According to PW6B95-D3(BJ)//ωB97X-D3(BJ), the product complex of the gas-phase abstraction Ir(acac)(CO)2 + O → Ir(CH3C(O)CHC(CH2)O)(CO)2 + OH (triplet; acac: acetylacetonate) (remark: not checked against measurements) has an enthalpy relative to the separated reactants at 298 K of -137.2 kJ/mol.

At the rev-vdW-DF2 level, CH$_2$C(CH$_2$)NH on η2-CuAl(001) with mixed Al/Cu termination (cell axes ordered b < c < a) (remark: this method missed its lab check) shows a formation energy relative to CH$_4$(g), NH$_3$(g) and H$_2$(g) of 1.57 eV.

At the PBEsol on rescaled r2SCAN geometries level, brittle cleavage parallel to the (10-10) crystallographic plane of Ti$_2$AlN [P6$_3$/mmc] (MAX-phase structure, a corrugated cut whose sides interlock by 0.86 Å, with Al outermost on both sides) (remark: not checked against measurements; this cut was chosen for its relaxed work, and a flat one may break fewer bonds) shows an unrelaxed work of separation (both surfaces combined) of 4.30 J/m^2 and a rigid-block cohesive strength estimated at the separation of maximum traction in r2SCAN of 31.2 GPa.

At the DFT (PBEsol) level, the band of the Mo-Cl stretch of Cl bonded to Mo (one mode per cell) at the reacting site after the step O-H* + MoO2Cl2 → O-MoO2Cl* + HCl on hydroxylated monoclinic HfO2(001), with 7.6 bridging OH per nm² (1.1 nm² cell) (remark: the product may have lower forms) shows an average length of the stretching bonds of 2.367 angstrom.

According to optB88-vdW//rev-vdW-DF2, the reaction Al(CH3CH(CH2)CH3)3* → Al(CH3CH(CH2)CH3)2* + CH3CH(CH2)CH3* on Al-terminated RuAl(100) precovered with 1.9 tmm per nm² (1.61 nm² cell, tmm: trimethylenemethane) (remark: the same calculation in rev-vdW-DF2 missed its lab check on clean surfaces' barriers) has an activation barrier relative to the adsorbed reactant of 0.83 eV.

At the HSE06 hybrid DFT level, an O vacancy with added H near the interface of SiO2 on Si0.75Ge0.25(001) strained to Si (0.3 Å into the Si0.75Ge0.25 from interface 1) (remark: one site in one model) shows an integrated spin density in charge state +1 of 0.00 μB, a nearest-neighbor distance of the H atom, to Si, charge state +1 of 1.667 angstrom and an IAO-based partial atomic charge on H at total charge +1 of -0.16 e.

According to r2SCAN meta-GGA, an O atom (bonded to 1 In and 2 Ga; 2.77 Å from the defect) at an O vacancy (charge 0; the missing O was bonded to 1 In and 2 Ga; nearest metals Ga at 1.6 Å, Ga at 1.6 Å, In at 2.3 Å, Ga at 3.5 Å and Ga at 3.8 Å) in amorphous In-Ga-Zn oxide (In:Ga:Zn = 2:3:1) (remark: such values missed their lab check; a learned potential made the glass; the sign means little, as η is near 1) has a ¹⁷O quadrupole coupling constant (C_Q) of 4.20 MHz and an electric field gradient asymmetry parameter of 0.91.

At the ωB97M-V/SMD//B3LYP-D4 level, the wet-etch reaction in which liquid water breaks the Si-Si bond of silicon modeled as a Si(SiH$_3$)F$_2$-SiH$_3$ cluster (associative mechanism, in pure water, 2 extra water molecules treated explicitly) (remark: this method missed its lab check) shows a ΔG of the reactant complex vs. separated reactants (25 °C) of 20.0 kJ/mol, a ΔG‡(TS1) vs. separated reactants (Si–O formation + H transfer, 25 °C) of 64.0 kJ/mol, a G(adduct intermediate) − G(separated reactants) at 25 °C of 35.6 kJ/mol, a Gibbs free energy of TS2 (Si–Si cleavage with 2 H transfers) relative to the separated reactants at 25 °C of 92.5 kJ/mol and a Gibbs free energy change from the separated reactants to the product complex at 25 °C of -105.5 kJ/mol.

At the ωB97M-V/SMD//B3LYP-D4 with 12 explicit outer waters level, aqueous-phase [Pt(C$_3$H$_2$O$_4$)(OH)(H$_2$O)]− (square planar, singlet, ligand bound by 2 carboxyl O; ligand, in any protonation state: malonate) shows a combined IAO charge of all outer-sphere H2O molecules of -0.26 e.

According to r2SCAN+rVV10, a 4-atom Bi cluster on the β-Si$_3$N$_4$(10-10) surface with NH$_2$ and NH groups at 4.5 and 4.5 per nm², respectively (best structure from the search, no reaction with the substrate) (remark: this method missed its lab check) has an E$_b$ = [n E$_{adatom}$/slab − E$_{cluster}$/slab − (n − 1) E$_{slab}$]/n of 1.84 eV, an E$_{detach}$ (one atom to an isolated adatom) of 2.79 eV, an average binding energy per atom of the supported cluster, free-atom reference (positive = bound) of 2.16 eV and a reaction energy for dissociation into adsorbed fragments of 2 and 2 atoms of 2.61 eV.

According to HSE06 ΔSCF on r2SCAN+rVV10 geometries, a surface O atom (bonded to Ga, and to Hf of the adsorbate; 0.6 Å below the adsorbate-free surface's top heavy atom) beside the adsorbed product of the step O-H* + O-Hf(NMe2)3* → (O)2Hf(NMe2)2* + HNMe2 (earlier: Hf(NMe2)4 binds at O-H and loses NMe2 as HNMe2) on amorphous InGaZnO$_4$ with a surface OH density of 6.9 nm⁻² (adsorption density 0.86 nm⁻²) (remark: its lab check passed, but had no case like this; one small patch, and a learned potential made the glass; the surface is metastable, as it has a lower form; the product may have lower forms) has a BE(O 1s) relative to E$_{vac}$ of the surface prior to adsorption (single-line experimental calibration) of 534.34 eV and an E$_B$(O 1s) − E$_B$(substrate O 1s) of -0.20 eV.

At the PBEsol (partly with r2SCAN force constants) + T-matrix level, Cu on C's site in 4H-SiC [P63mc] (4H polytype, quasi-cubic (k) C site, charge +3, Cu relaxed off the site) (remark: not checked against measurements; the defect's scattering is probably a little low; a charged defect's resonance can depend on the cell's size; from a small supercell, whose images affect the defect strongly) shows a lowest frequency of resonant phonon scattering, identified from phase shifts, sharp or broad of 2.9 THz.

At the r2SCAN meta-GGA level, Cd diffusion by exchange with a vacancy in scandium trialuminide [Pm-3m] (substitutional on the Al site, paired with V_Al) shows a net Bader charge of the Cd atom in the transition state of -0.94 e, a transition-state cadmium magnetic moment of 0 μB, a relaxation volume at the saddle point of 8.2 Å3, a nearest cadmium-aluminum distance at the transition state of 2.88 angstrom and a nearest cadmium-scandium distance at the transition state of 2.92 angstrom.

According to PBEsol on r2SCAN geometries, Zr on W's site in amorphous W64B20N16 (mean over sites) (remark: not checked against measurements; a learned potential made the glass; other atoms move most in some hops; some hops end in hardly any well; sites were chosen for an easy hop of the host's atom) has a jump barrier into an adjacent tungsten vacancy of 0.52 eV.

According to LAK ΔSCF on r2SCAN geometries, a random atom in amorphous In-Ga-Zn oxide (In:Ga:Zn = 1:3:2) (defect-free) (remark: not checked against measurements; a learned potential made the glass) has a site-averaged Ga 2p CLS (16 sites, site BE minus mean Ga BE in the defect-free film) of -0.05 eV, a Ga 2p core-level binding energy shift relative to the Ga average in the defect-free film (minimum over 16 sites) of -0.56 eV, a Ga 2p core-level binding energy shift relative to the Ga average in the defect-free film (maximum over 16 sites) of 0.33 eV, a 1σ width of the Ga 2p core-level shift (CLS) distribution for 16 sites of 0.22 eV, a Ga 2p XPS binding-energy shift from the element's average in the defect-free film (mean over the 13 sites 4-fold coordinated by O) of -0.04 eV and a Ga 2p XPS binding-energy shift from the element's average in the defect-free film (mean over the 3 sites 5-fold coordinated by O) of -0.07 eV.

According to r2SCAN meta-GGA, zirconium nitride [Fm-3m] (relaxed shear on the (110) plane in the [1-10] direction at a fixed hydrostatic pressure of −2 GPa, stress and strain measured from equilibrium at that pressure) has an interatomic distance of the most elongated Zr-N neighbor pair at 0% applied shear strain of 2.299 angstrom, an interatomic distance of the most elongated Zr-N neighbor pair at 1.4% applied shear strain of 2.315 angstrom, an interatomic distance of the most elongated Zr-N neighbor pair at 3.5% applied shear strain of 2.342 angstrom, an interatomic distance of the most elongated Zr-N neighbor pair at 7% applied shear strain of 2.391 angstrom and an interatomic distance of the most elongated Zr-N neighbor pair at 10.5% applied shear strain of 2.445 angstrom.

At the PBE0-D3(BJ)//ωB97X-D3(BJ) level, the protonolysis reaction MoBr$_4$(g) + H$_2$O$_2$(g) → Mo(OOH)Br$_3$(g) + HBr(g) (remark: the same calculation in ωB97M-V missed its lab check on activation energies; the saddle lies below the separated products) shows a ΔH‡(298 K) relative to separated reactants on the triplet surface of 10.6 kJ/mol.

At the r2SCAN meta-GGA level, Mn diffusion by exchange with a vacancy in rhodium silicide [Pnma] (Rh sublattice, paired with V_Rh, lattice parameters b < a < c) shows a net atomic charge of Mn from Bader analysis, lowest-energy state of 0.61 e, a magnetic moment of Mn in the lowest-energy state of 3.19 μB, a relaxation volume in the lowest-energy state of -4.3 Å3, a closest Mn-Si contact in the lowest-energy structure of 2.43 angstrom and a closest Mn-Rh contact in the lowest-energy structure of 2.74 angstrom.

According to r2SCAN + Landauer transport, Ta solute at the Σ9 (114)[1-10] STGB in fcc Ir (Ir-site substitution, solute areal density 3.19 nm⁻²) (remark: this method missed its lab check on pure metals' clean boundaries; a lower structure may exist; may not be converged) has a change in specific resistance relative to the clean grain boundary of 0.164 fΩ m², a Sharvin-corrected specific resistance of 0.714 fΩ m², a mean electron reflectivity of 59.4 % and a Landauer conductance per unit cross-sectional area of 0.8321 ×10¹⁵ S/m².

At the r2SCAN meta-GGA level, B at an interstitial site in zirconium carbide [Fm-3m] (ground-state configuration, B adjacent to 3 C and 1 Zr) shows a B LVM energy (lowest of 3 modes, fixed host) of 78 meV, an energy quantum of the second-highest of the three localised boron vibrations with the host held fixed of 78 meV and a highest B vibrational frequency ħω in the rigid-lattice approximation of 93 meV.

At the HSE06 hybrid DFT level, an Al–N defect pair ($\mathrm{Al_{Zr}}$–$\mathrm{N_{O}}$) in baddeleyite (zirconia) (charge +3, spin 1/2, on the O site with 3 Zr at a mean 2.09 Å, about C1 symmetry, nucleus: Zr with 7 O at 2.07 to 2.31 Å, 3.23 Å from the atom with the most spin) (remark: the isotropic part is numerically unsure by about 3 MHz; the isotropic part lacks core polarization) shows a smallest-magnitude principal value of the ⁹¹Zr hyperfine tensor of -16.4 MHz, a zirconium-91 principal hyperfine coupling (intermediate in magnitude) of -16.7 MHz and a ⁹¹Zr principal hyperfine coupling constant of largest magnitude of -25.9 MHz.

According to HISS, a Ge dangling bond backed by two Si and one Ge near the interface of SiO$_2$ on relaxed Si$_{0.5}$Ge$_{0.5}$(001) (0.5 Å into the Si0.5Ge0.5 from interface 2, total charge 0, reaction: Ge• + HCl → Ge-Cl + H) (remark: one path at one site in one model; not checked against measurements) has a ΔE$_{rxn}$ (separated reactants → separated products) of 1.20 eV.

At the rev-vdW-DF2 level, the band of the O-H stretch of OH bonded to two Al (one mode per cell) at the reacting site after the step O-SiMe3* + Al2Me6 → O-Al2Me5* + SiMe4 (earlier: SiMe3(NMe2) binds at O-H and loses NMe2 as HNMe2) on hydroxylated α-Al2O3(0001), with 15.3 bridging OH per nm² (1.4 nm² cell) (remark: not checked against measurements; the product may have lower forms) shows an infrared band strength per cell for out-of-plane polarisation of 5.1 km/mol.

At the DD-PBE0 on HSE06 geometries level, a Ga–Mn defect pair ($\mathrm{Ga_{Si}}$–$\mathrm{Mn_{i}}$) in silicon (charge +1, spin 5/2, about C3v symmetry, nucleus: Si with 3 Si at 2.35 to 2.40 Å, 1 Ga at 2.49 Å and 1 Mn at 2.71 Å, 2.71 Å from the atom with the most spin, mean of 3 alike) shows an atomic spin population (Voronoi partitioning) of 0.071 electrons.

At the PBEsol on rescaled r2SCAN geometries level, the Co_Cu + H_i defect complex in copper [Fm-3m] (supercell with 108 lattice sites) (remark: not checked against measurements; only an order of magnitude, with no vibrational entropy) shows a log10 of the equilibrium association constant K = [XY]/([X][Y]) in dilute solution at 100 °C (pair and free-solute concentrations per host atom) of 3.6 and a log10 of the equilibrium association constant K = [XY]/([X][Y]) in dilute solution at 400 °C (pair and free-solute concentrations per host atom) of 2.4.

According to r2SCAN meta-GGA, cleavage on the (101) plane of ZrSi2 [Cmcm] (C49 structure, axes c < a < b, a cut that shares one atomic plane's atoms between the two sides, with Si outermost on one side and Zr and Si on the other) (remark: this cut was chosen for its relaxed work, and a flat one may break fewer bonds) has a tensile stress across the cleavage plane when rigidly opened by 0.15 Å of 14.0 GPa, a tensile stress across the cleavage plane when rigidly opened by 0.3 Å of 21.7 GPa, a tensile stress across the cleavage plane when rigidly opened by 0.45 Å of 25.0 GPa, a tensile stress across the cleavage plane when rigidly opened by 0.56 Å of 25.5 GPa, a tensile stress across the cleavage plane when rigidly opened by 0.6 Å of 25.5 GPa and a tensile stress across the cleavage plane when rigidly opened by 0.8 Å of 23.4 GPa.

At the r2SCAN+rVV10 level, a free-standing (101) film of 6 cation layers cut from tetragonal (P42/nmc) Hf0.5Zr0.5O2 (indexed on a 3.6 × 3.6 × 5.2 Å cell, Hf and Zr in alternate planes, with 2 H2O taken up on each face, doped with 1 Ge for Hf per 45 Å² cell, dopants in the outermost cation layer at the face with the higher vacuum level before doping) (remark: not checked against measurements) shows an average effective coordination number (ECN) of germanium atoms of 4.0, an average nearest-neighbor bond length of Ge of 1.792 angstrom, an average Bader charge on the germanium atoms of 2.46 e and an average change in the vectors between bonded atoms far from any dopant of 0.01 angstrom.

At the rev-vdW-DF2 level, the reaction SiHCl3* → SiHCl2* + Cl* on Si-terminated C54-TiSi2(111) precovered with 3.7 N(CH3)2 per nm² (1.36 nm² cell) (remark: not checked against measurements; the layer rearranges into a higher form than its reference, and a lower one may exist) shows a reaction energy at infinite separation of the adsorbed species of -0.30 eV.

According to r2SCAN ΔSCF on r2SCAN+rVV10 geometries, a surface O atom (bonded to Si, and to In of the adsorbate; 0.3 Å below the adsorbate-free surface's top heavy atom) beside the adsorbed product of the step O-InMe2* → O-In(CH2)* + CH4 (earlier: InMe3 binds at O-H and loses Me as CH4) on α-cristobalite SiO2(101) with 4.9 single silanols per nm² (coverage 0.61 per nm²) (remark: its lab check passed, but had no case like this; the product may have lower forms) has a BE(O 1s) relative to E$_{vac}$ of the surface prior to adsorption (single-line experimental calibration) of 536.56 eV, an E$_B$(O 1s) − E$_B$(substrate O 1s) of -1.41 eV, an initial-state O 1s chemical shift referenced to the substrate signal of -0.59 eV and a final-state component of the O 1s CLS (referenced to the substrate line) of -0.82 eV.

At the r2SCAN meta-GGA level, an O atom (bonded to 3 In and 1 Ga; 2.90 Å from the defect) at an O vacancy (charge +2; the missing O was bonded to 3 In and 1 Ga; nearest metals In at 1.9 Å, In at 2.2 Å, Ga at 2.4 Å, In at 2.6 Å and In at 3.3 Å) in In-Ga-O in the amorphous phase (In:Ga at. ratio 3:1) (remark: such values missed their lab check; a learned potential made the glass; the sign means little, as η is near 1) shows a ¹⁷O quadrupole coupling constant (C_Q) of -1.75 MHz and an electric field gradient asymmetry parameter of 0.98.

At the r2SCAN+rVV10 level, one H2O molecule in a-GeSe (energetically preferred site in one glass model, centered 1.11 Å from the nearest atom of the unperturbed network, closest approach O–Ge at 2.00 Å, guest at rest) (remark: a learned potential made the glass) shows a 7th highest harmonic vibrational wavenumber of the guest in the rigid glass of 330 cm⁻¹, a 8th highest harmonic vibrational wavenumber of the guest in the rigid glass of 210 cm⁻¹ and a 9th highest harmonic vibrational wavenumber of the guest in the rigid glass of 180 cm⁻¹.

According to CCSD(T)//ωB97X-D3(BJ), the gas-phase dissociation ReO2Cl3 → ReO2Cl2 + Cl (remark: not checked against measurements; some of this molecule's thresholds have a large triples correction) has a BDE at 0 K of 1.98 eV.